First-principles data

r2SCAN meta-GGA predicts that tetragonal BaFe2As2 (I4/mmm) (-2.25% biaxial strain in the (110) plane) (remark: doubtful) has a N(E) within ~0.2 eV of EF of 0.591 states/eV per atom. r2SCAN meta-GGA predicts that a 2D sheet of niobium disulfide (on the lattice of NbSe2) has a N(E) within ~0.2 eV of EF of 1.021 states/eV per atom. revPBE gives fcc lithium metal a N(E) within ~0.2 eV of EF of 0.499 states/eV per atom and an average Fermi velocity of 8.048 10⁵ m/s. PBE+U gives La2MnHfO6 (P4/mmm) (at 3 GPa) a N(E) within ~0.2 eV of EF of 0.301 states/eV per atom, a spin polarization near the Fermi level of 20.94 % and a largest local spin magnetic moment μ_spin of 4.237 Bohr magnetons. rev-vdW-DF2 gives trigonal Ga1 Ge2 Sb1 Te5 (P3m1, no. 156) (-1.6% biaxial strain in the (0001) plane) a N(E) within ~0.2 eV of EF of 0.335 states/eV per atom, an energy difference ΔE with respect to the unstrained lattice of 3.347 meV/atom and an average in-plane stress (tensile positive) of -1.174 GPa. RPBE gives tetragonal Nb1 O6 Pb2 Ti1 (P4/mmm, no. 123) (-2.25% biaxial strain in the (001) plane) a N(E) within ~0.2 eV of EF of 0.246 states/eV per atom. PBE+D3(BJ) predicts that cubic gallium selenide (Fm-3m, no. 225) has a N(E) within ~0.2 eV of EF of 0.403 states/eV per atom and an average Fermi velocity of 10.03 10⁵ m/s. r2SCAN meta-GGA gives C11b Hf2Cu a N(E) within ~0.2 eV of EF of 0.457 states/eV per atom and an average Fermi velocity of 4.116 10⁵ m/s. DFT-LDA predicts that D022 Pd3In (started as I4/mmm (form 2)) has a N(E) within ~0.2 eV of EF of 0.419 states/eV per atom and an average Fermi velocity of 6.283 10⁵ m/s. DFT (PBE) gives hexagonal Bi1 Sb1 V6 (P-6m2, no. 187) (+1% biaxial strain in the (11-20) plane) a N(E) within ~0.2 eV of EF of 0.825 states/eV per atom, an energy difference ΔE with respect to the unstrained lattice of 1.069 meV/atom and an average in-plane stress (tensile positive) of 2.239 GPa. PBE+D3(BJ) gives HfSeTe (P3m1) a N(E) within ~0.2 eV of EF of 0.235 states/eV per atom. DFT-LDA predicts that monoclinic cobalt monogermanide (C2/m, no. 12) has a N(E) within ~0.2 eV of EF of 0.529 states/eV per atom. revTPSS predicts that NiAs-type PtSb (P63/mmc, no. 194) (-2% biaxial strain in the (11-20) plane) has a N(E) within ~0.2 eV of EF of 0.444 states/eV per atom. MS2 gives cubic potassium hexachlorotungstate(IV) (Fm-3m, no. 225) a N(E) within ~0.2 eV of EF of 1.178 states/eV per atom. DFT (PBEsol) gives monoclinic O6 Ru1 Sr2 Zr1 (C2/m, no. 12) (+1% uniaxial strain along [100]) a N(E) within ~0.2 eV of EF of 0.276 states/eV per atom, a spin polarization near the Fermi level of -95.29 % and a largest local spin magnetic moment μ_spin of 1.338 Bohr magnetons. PW91 gives Cr3Te (Fm-3m) (remark: doubtful) a N(E) within ~0.2 eV of EF of 1.133 states/eV per atom, an average Fermi velocity of 2.113 10⁵ m/s and a largest local spin magnetic moment μ_spin of 2.163 Bohr magnetons.